Crystal; Symmetry; System; Functional; Remark; Result
α-cristobalite SiO2(101) with 4.9 single silanols per nm²; -; "O atom (in C6H16HfN2O; bonded to Hf; accepting 2 H bonds from O) of the adsorbed product of the step O-Hf(NEtMe)3* + O → O-HfO(NEtMe)2* + NEtMe (earlier: Hf(NEtMe)4 binds at O-H and loses NEtMe as HNEtMe), coverage 0.61 per nm²"; PBEsol ΔSCF on r²SCAN+rVV10 geometries; "its lab check passed, but had no case like this; the product may have lower forms"; "BE(O 1s) relative to E_vac of the surface prior to adsorption (single-line experimental calibration) 535.10 eV; O 1s core-level shift with respect to the substrate line -2.84 eV"
(CH3)2NNH2* dissociation into N(CH3)2* and NH2* on F-precovered Ru(0001) (11.8 F/nm²); -; surface cell area 1.02 nm²; harmonic transition-state theory on RPBE//rev-vdW-DF2; "the barrier may be too high, as the path starts above the reactants' lowest state; any barrier to entering the layer is left out; may be too fast, as any rise to the separated fragments isn't counted"; log10 γ (reaction probability per gas-phase collision with the surface, no blocking by the layer, 300 °C) -19.8
Br migration along the Σ5 (310)[001] symmetric tilt grain boundary in fcc Rh; -; -; DFT (PBEsol); the same calculation in r2SCAN missed its lab check; "activation energy for migration of the Br–vacancy pair on Rh sites along [001] 1.63 eV; activation energy for migration of the Br–vacancy pair on Rh sites along [1-30] 1.56 eV; diffusion barrier of the Br interstitial or interstitialcy along [001] 1.01 eV; diffusion barrier of the Br interstitial or interstitialcy along [1-30] 0.99 eV"
thermal Ir ALD on Ir(211) (Ir(COD)Cp/purge/O3/purge/H2/purge); -; doses: 10 Pa for 2 s then 100 Pa for 10 s then 100 Pa for 10 s, with 5 s purges, cod: 1,5-cyclooctadiene; a mean-field microkinetic model on r²SCAN+rVV10//rev-vdW-DF2 (worse than guessing on published processes); "this model missed its lab check; every site acts as a step edge in the model; the precursor already loosens a ligand as it lands; the model has no sink for the precursor's carbon, so any that stays limits growth; no sign that the precursor is stable"; highest temperature of the ALD window, scanned from 50 to 400 °C 400 °C
Ga3AlP4; P-43m; interstitial O, an ordered alloy; DD-RSH-CAM; "a charge may not be stable; a lower state may be missing; this method missed its lab check"; "highest thermodynamically stable charge state 0.00 e; minimum stable charge state -2 e"
gas-phase dissociation Rh(iPr-amd)(C2H4)⁻ → Rh(iPr-amd)⁻ + C2H4; -; iPr-amd: N,N'-diisopropylacetamidinato; ωB97M-V//ωB97X-D3(BJ); "not checked against measurements; a ground state's spin is unsure"; energy change on dissociation at 0 K 2.43 eV
the gas-phase ligand exchange Ru(CH3)2Cl2 + Al(CH3)3 → Ru(CH3)3Cl + Al(CH3)2Cl; -; -; ωB97X-D3(BJ); -; "Ru–Cl interatomic distance for the bond that reacts in the first reactant 2.22 Å; Ru–Cl Mayer bond order in the first reactant (reacting bond) 1.02; Hirshfeld partial charge on the Ru atom of the first reactant 0.53 e; reacting Al-C bond distance in reactant 2 1.96 Å; Mayer bond index for the Al-C bond that reacts in the second reactant 1.05; Al Hirshfeld charge (reactant 2) 0.59 e"
monoclinic HfO2(010) between Pt(111) electrodes; -; "added N atom (bonded to 3 Pt at 2.03 to 2.11 Å and 2 Hf at 2.36 to 2.74 Å; 1.2 Å outside the electrode's outer plane) at interstitial N (1.2 Å outside the electrode's outer plane) in a stack"; PBEsol ΔSCF on r²SCAN geometries; "atoms' shifts narrowly missed their lab check; one small model of the interface; the oxide's binding energies are probably too high"; N 1s CEBE (zero at EF, scale calibrated to one measured line) 397.72 eV
monoclinic HfO2(001) on amorphous SiO2; -; "O atom (bonded to 2 Si at 1.64 Å with an angle of 136°; 4.6 Å from the defect's centre; 4.1 Å into the amorphous SiO2 from the other interface) at an O vacancy (charge 0; 6.2 Å into the amorphous SiO2 from the interface) in a stack"; r²SCAN ΔSCF on HSE06 geometries; "atoms' shifts narrowly missed their lab check; one small model of the interface"; O 1s core-level shift relative to the same atom in the defect-free structure -0.07 eV
one Rh adatom at the A step of Ni(111), the step with a square microfacet; -; -; transition-state theory on r²SCAN+rVV10 with RPBE's prefactor; this method missed its lab check on barriers; "hop-over (roll-over) step-descent rate per path at 25 °C 1.6 s⁻¹; hop-over (roll-over) step-descent rate per path at 100 °C 430 s⁻¹; hop-over (roll-over) step-descent rate per path at 250 °C 260000 s⁻¹; hop-over (roll-over) step-descent rate per path at 400 °C 8.9e+06 s⁻¹"
amorphous InGaZnO_x (In/Ga/Zn molar ratio 4/2/3); -; "Zn atom (neighbours O at 1.93, 2.03, 2.31 and 2.31 Å; H at 1.61 Å; nearest metal In at 3.16 Å; 1.61 Å from the defect) at an O vacancy with one H 3.5 Å away (charge -1; as H on metal; the missing O was bonded to 3 In and 1 Zn; the metals nearest to the vacant site are In at 1.9 Å, In at 2.2 Å, In at 2.2 Å, In at 2.4 Å and Zn at 2.9 Å)"; HSE06 on r²SCAN geometries; "such values missed their lab check; a learned potential made the glass; it may ionize in a larger cell; metals trap two of the electrons, and in HSE06 such forms are almost never as stable as charge +1"; "C_Q(⁶⁷Zn) 26.4 MHz; electric field gradient asymmetry parameter 0.23"
cubic indium oxide; -; complex of magnesium substituting for indium and a missing indium atom (MgIn–VIn), first In site 6-coordinate by O, mean 2.18 Å, second In site 6-coordinate by O, mean 2.19 Å, spin-only moments 2 μB (charge 0) and 1 μB (charge -1); DD-r²SCAN; such values missed their lab check; E_rel (q = 0, from the q = -1 geometry) 1.41 eV
polar o-phase HfO2 (Pca21, No. 29) with S at an anion-site fraction of 6.25%; -; Hf32O60S4 supercell, cell shape and volume relaxed to zero stress; DFT (r2SCAN); -; "⟨ε^S⟩, static relative permittivity 25.0; κ along the long axis a (static, fixed strain) 21.4; b-axis static k value at fixed strain 25.0; static dielectric constant along the polar c axis at fixed strain 28.7"
adsorbate-free Al(111); -; "surface Al atom (bonded to 9 Al, and to N of the adsorbate; level with the adsorbate-free surface's top heavy atom; one of 3 alike) beside the adsorbed product of the step NH2* → NH* + H* (earlier: NH2 is adsorbed alone), adsorption density 0.91 nm⁻²"; r²SCAN on r²SCAN+rVV10 geometries; the product may have lower forms; "ground-state Bader charge of Al 0.64 e; Bader charge on core-ionised Al, counting the hole's positive charge -0.63 e"
slab model of the monoclinic ZrO2 (001) surface (P21/c, free-standing, 6 cation layers); -; bare 2×1 supercell of 54 Å² with 1 Ge substituting for Zr, dopants in cation layer 2 from the surface; one-shot HSE06 on r²SCAN+rVV10 orbitals and geometries; not checked against measurements; Ge solution energy with rutile GeO2 as reactant and monoclinic ZrO2 as product 0.300 eV per Ge
AlH3I* + ZrI3* → ZrHI3* + AlH2I* over Al-terminated ZrAl3(110) in the D0_23 structure; -; -; harmonic transition-state theory on RPBE//rev-vdW-DF2; -; "log10 of the forward reaction rate per site in s⁻¹ at unit coverages and 200 °C 9.3; log10 of the forward reaction rate per site in s⁻¹ at unit coverages and 300 °C 10.0; log10 of the forward reaction rate per site in s⁻¹ at unit coverages and 400 °C 10.5; base-10 logarithm of the per-site reverse rate constant in s⁻¹ at 300 °C and unit coverages 5.0"
amorphous InGaZnO_x (In/Ga/Zn molar ratio 1/3/6); -; "O atom (bonded to 1 Ga and 2 Zn; 3.70 Å from the defect) at interstitial H (charge +1; as a hydroxyl; nearest metals Zn at 2.2 Å, Zn at 2.4 Å, Ga at 2.4 Å, In at 2.7 Å and Zn at 2.8 Å)"; LAK on r²SCAN geometries; "such values missed their lab check; a learned potential made the glass"; oxygen-17 quadrupolar coupling C_Q 3.67 MHz
TiSi (titanium monosilicide); Pnma, No. 62; V_Ti–I complex, I surrounded by 6 Si and 4 Ti, Si shifted off lattice sites, counting vacancy formation, I2 gas as I source, removed Ti relative to pure Ti; DFT (r2SCAN); not checked against measurements; "heat of solution without zero-point correction 6.32 eV; ZPE-corrected solution energy 6.34 eV"
NbAl3 (niobium trialuminide); I4/mmm, No. 139; vacancy-assisted beryllium migration, substituting for Al, as a complex with a vacant Al site; PBEsol on r²SCAN geometries; "not checked against measurements; activation energies built on it missed their lab check"; "in-plane migration barrier, (001) plane 1.19 eV; upper bound on the migration barrier for three-dimensional diffusion 1.19 eV; energy of the highest solute–vacancy exchange transition state above the lowest-energy solute–vacancy pair 1.19 eV"
Zn2SnO4 (P4122), with 12.5% of Zn replaced by Ta (3.1 × 10^21 cm^-3); -; neutral dopant in a periodic supercell, site coordinated by 6 O, undoped r2SCAN lattice parameters, site symmetry 1, without SOC; DFT (r2SCAN); "not checked against measurements; its carriers are neither clearly free nor bound"; "calculated E − E_VBM of the second-lowest majority-spin impurity band in the gap, band average 1.82 eV; calculated second-lowest majority-spin gap impurity band minimum relative to the VBM 1.05 eV; calculated upper band edge of the second-lowest majority-spin defect band in the gap, relative to the valence band top 2.17 eV; fractional occupancy of the second-lowest impurity band in the band gap, majority spin 100 %; Ta character of the second-lowest majority-spin impurity band in the band gap 8 %; contribution of the neighbors of Ta to the second-lowest majority-spin impurity band in the gap 41 %"
gaseous GaMe(NH2)2; -; name: diamido(methyl)gallium; binary-encounter-Bethe (BEB) theory on Hartree-Fock orbitals with an ωB97M-V threshold; this method missed its lab check; total electron ionization (EI) cross-section maximum 11.0 Å²
RuSi (ruthenium monosilicide); Pm-3m, No. 221; uniaxial deformation normal to the (110) planes, Poisson effect suppressed; RPBE; -; "true stress in tension at 1.2% strain 4.22 GPa; true stress in tension at 3% strain 9.85 GPa; true stress in tension at 6% strain 17.6 GPa"
cubic yttrium oxide; -; complex of fluorine substituting for oxygen and silicon substituting for yttrium (FO–SiY), charge -2, on the Y site with 6 O at 2.25 to 2.33 Å, atom: Y with 1 F at 2.19 Å and 5 O at 2.19 to 2.41 Å, 2.2 Å from the defect; r²SCAN ΔSCF; such values missed their lab check, which had only other elements; Y 3d BE shift due to initial-state effects, relative to the same lattice site in the pristine bulk -0.44 eV
amorphous InGaO_x (In/Ga = 3/1); -; "O atom (bonded to 4 In; 3.27 Å from the defect) at an O vacancy holding one H (charge -1; as H on metal; the missing O was bonded to 4 In; nearest metals In at 1.7 Å, In at 2.3 Å, In at 2.4 Å, In at 2.7 Å and In at 3.2 Å)"; LAK on r²SCAN geometries; "such values missed their lab check; a learned potential made the glass; it may ionize in a larger cell; metals trap two of the electrons, and in HSE06 such forms are almost never as stable as charge +1"; oxygen-17 quadrupolar coupling C_Q 2.37 MHz